Calculated properties

| formula | symmetry | system | functional | remark | result |
|---|---|---|---|---|---|
| cubic Pd$_3$LaS$_4$ | No. 223 | Te dopant on a S site, 1-in-16 replacement | r²SCAN | - | length of lattice vector a 6.816 Å; mean dopant-site bond length (CN = 3) 2.580 Å; volume change per atom 2.255 % |
| Ag$_3$Au$_2$ | - | (100)-oriented film, thickness ≈ 10 Å, Cu substituted for the outermost Ag | PBEsol | doubtful | work function 4.95 eV |
| orthorhombic BaSO$_4$ | No. 62 | (001)-oriented surface, d$_{slab}$ = 7.1 Å | HSE06 | - | computed E$_g$ (direct) 6.770 eV |
| half-Heusler RhThSb | - | - | PBEsol | - | atomic volume 24.4 Å^3/atom |